First-principles data

[rev-vdW-DF2] solid C20H44Cl2N4Si2 (SMILES CC(C)(C)N1CCN(C(C)(C)C)[Si]1(Cl)[Si]1(Cl)N(C(C)(C)C)CCN1C(C)(C)C), crystalline molecular solid, P21/c symmetry, primitive-cell Z = 4: mean Si-Cl bond length = 2.136 Å, mean Si-N bond length = 1.730 Å, mean Si-Si bond length = 2.419 Å, shortest intermolecular H-H contact = 2.00 Å, shortest intermolecular Cl-H contact = 2.70 Å, shortest intermolecular C-H contact = 2.78 Å
[ωB97M-V//ωB97X-D3(BJ)] the gas-phase ligand exchange ReF6 + AlCl3 → ReClF5 + AlCl2F (remark: not checked against measurements; strong spin-orbit coupling is left out): reaction enthalpy at 298 K = -11.8 kJ/mol, Gibbs energy of reaction at 100 °C and 1 bar = -18.2 kJ/mol, Gibbs energy of reaction at 200 °C and 1 bar = -19.8 kJ/mol, Gibbs energy of reaction at 300 °C and 1 bar = -21.3 kJ/mol, Gibbs energy of reaction at 400 °C and 1 bar = -22.8 kJ/mol
[r²SCAN+rVV10] β-Si3N4(0001) substrate with reactive-site densities of 6.0 OH/nm² and 6.0 NH/nm², reaction O-H* + ZnEt2 → O-ZnEt* + C2H6 (first ligand exchange), 1.50 nm² supercell: length of the new Zn-O bond in the product = 1.81 Å
[hybrid DFT (HSE06)] alpha-quartz SiO2 in P3221, C on Si's site next to a vacancy of O, net spin 0 μB at charge 0 and 1 μB at charge -1, in a metastable form at charge 0 (remark: it has rearranged away from the named sites; such energies were too low in their lab check): vertical emission energy if radiative (electron capture at charge 0) = 0.95 eV, vertical photoionization energy (electron release from charge -1) = 4.20 eV, vertical emission energy if radiative (hole capture at charge -1) = 3.62 eV, vertical photoionization energy (hole release from charge 0) = 6.87 eV
[RPBE + harmonic transition-state theory on rescaled rev-vdW-DF2 geometries and vibrations] N migration at W(100) (toward the bulk), 1.2 × 10¹⁴ N atoms/cm², from the preferred adsorption site to the preferred site up to 2.15 Å below the surface (remark: the same calculation in rev-vdW-DF2 missed its lab check): log10 of the rate constant in s⁻¹ (200 °C) = -35.3, log10 of the rate constant in s⁻¹ (300 °C) = -26.9, log10 of the rate constant in s⁻¹ (400 °C) = -21.0
[PBEsol ΔSCF on HSE06 geometries] SiO2/Si0.5Ge0.5(001) strained to Si, O atom (bonded to 2 Si at 1.60 to 1.63 Å with an angle of 143°; 2.6 Å from the defect's centre; 1.3 Å into the Si0.5Ge0.5 from the interface) at interstitial H (charge +1; 1.8 Å into the Si0.5Ge0.5 from the interface) in a stack (remark: atoms' shifts narrowly missed their lab check; one small model of the interface; the alloy is an ordered stand-in; includes a wider rearrangement of the stack; a final state kept from drawing electrons into an empty level; includes this model's interface dipole): core-level O 1s binding-energy shift (relative to the mean line inside the amorphous SiO2 without the defect) = -0.87 eV, initial-state part of the O 1s shift (relative to the mean line inside the amorphous SiO2 without the defect) = 0.44 eV, final-state (screening) part of the O 1s shift (relative to the mean line inside the amorphous SiO2 without the defect) = -1.31 eV
[RPBE//rev-vdW-DF2] reaction Al(dmap)(CH3)2* → Al(CH3)2* + dmap* on Cu(111), dmap: 1-dimethylamino-2-propoxide (remark: DFT didn't follow the whole path): energy of the transition state relative to the gas-phase reactant = 2.02 eV
[r²SCAN with half a core hole] amorphous oxide with a metal composition of In:Ga:Zn = 2:1:1, O atom (neighbours Zn at 1.91 Å (which has 4 O), In at 2.09 Å (5 O), In at 2.16 Å (6 O), Ga at 2.31 Å (4 O); 2.34 Å from the defect) at an O vacancy (charge 0; the missing O was bonded to 1 In, 1 Ga and 2 Zn; nearest metals In at 1.5 Å, Ga at 1.8 Å, Zn at 1.8 Å, Zn at 2.8 Å and Ga at 3.7 Å), 1 eV smearing, energy calibration from the experimental ZnO peak position (remark: not checked against measurements; a learned potential made the glass): peak cross-section of the O K-edge absorption (1st of 4 peaks) = 1.01 Mb, peak cross-section of the O K-edge absorption (2nd of 4 peaks) = 1.13 Mb, peak cross-section of the O K-edge absorption (3rd of 4 peaks) = 0.80 Mb, peak cross-section of the O K-edge absorption (4th of 4 peaks) = 0.50 Mb
[r²SCAN+rVV10] Si(100)-(2×1) passivated with one F per dimer atom (two per dimer), etch step F(g) → F (on the site's own Si), with the surface's Ge-Si (the named bond) parted (the first reaction of F• near the Si-Ge back bond of (*Ge)2(*SiF)SiF; Ge in place of two of the site's Si neighbours), 1.18 nm² supercell (remark: the etchant has already bound at the start; the saddle may be that of another motion): Si-F distance at the transition state (a bond that the reaction forms) = 2.46 Å, lower bound on the transition state's imaginary frequency = 111 cm-1
[binary-encounter-Bethe (BEB) theory on G0W0 levels//ωB97X-D3(BJ)] gaseous AsFCl, name: chlorofluoroarsenic (remark: not checked against measurements): total electron-impact ionization cross section at 10 eV = 0.0892 Å², total electron-impact ionization cross section at 12 eV = 0.287 Å², total electron-impact ionization cross section at 15 eV = 1.14 Å², total electron-impact ionization cross section at 20 eV = 2.89 Å², total electron-impact ionization cross section at 30 eV = 5.42 Å², total electron-impact ionization cross section at 50 eV = 7.50 Å²
[DFT (LDA)] rock salt ZnO with Ca on 16.7% of the cation sites, stress-free, one quasi-random Zn40Ca8O48 cell (remark: the same calculation in r2SCAN+rVV10 missed its lab check): energy relative to the wurtzite phase = 125.2 meV per formula unit
[hybrid DFT (HSE06)] zirconium(IV) silicate in I41/amd, #141, complex formed by a vacant Si site and a F dopant on an O site (Vac(Si)–F(O)), charge 0, spin 1/2, about Cs symmetry, nucleus: Si with 4 O at 1.62 to 1.64 Å, 3.38 Å from the atom with the most spin (remark: the isotropic part lacks core polarization): isotropic ²⁹Si hyperfine coupling a = 0.18 MHz, axial ²⁹Si hyperfine coupling b (A∥ = a + 2b) = -0.38 MHz
[r²SCAN+rVV10] hydrogenated amorphous SiC with 42 atomic percent hydrogen (simulated as Si40C44H60), reaction Si-Si + HBr → Si-Br + H-Si of one molecule with one Si-Si bond, at one 2.39 Å bond picked for a low transition state, for a low product and as typical, with the attacked Si bonded to 2 C and 2 Si, and the leaving Si to 1 H, 2 C and 1 Si at angles of 98°, 116° and 116° to the bond, before the molecule comes (remark: the glass is a bond-switching model): Bader charge of the attacked Si = 1.65 e, Bader charge of the leaving Si = 2.00 e
[HSE06 on r²SCAN geometries] amorphous In-Ga-Zn oxide (In:Ga:Zn = 10:1:1), O atom (bonded to 3 In and 1 Zn at 2.06 to 2.19 Å), defect-free, quenched sample 5 (remark: such values missed their lab check; a learned potential made the glass; the sign means little, as η is near 1): quadrupole coupling C_Q of ¹⁷O = -2.75 MHz
[HSE06 on r²SCAN geometries] gallium zinc oxide (amorphous, 2 Ga per 1 Zn), Ga atom (bonded to 5 O at 1.89 to 1.96 Å), quenched sample no. 6, free of defects (remark: such values missed their lab check; a learned potential made the glass): quadrupole coupling C_Q of ⁷¹Ga = -8.2 MHz
[r²SCAN+rVV10] polar Pca2₁ ZrO2 containing Sr on 6.25% of cation sites together with compensating O-site vacancies on 3.12% of O sites, (111) epitaxial film, biaxial strain of -2%, alloy modelled by one Zr30Sr2O62 SQS, spatially uniform switching by oxygen transit through the metal planes, via Pbcm (remark: this method missed its lab check; real films switch at far lower fields): intrinsic coercive field from the path's steepest slope (forward) = 13.1 MV/cm, intrinsic coercive field from the path's steepest slope (backward) = 15.4 MV/cm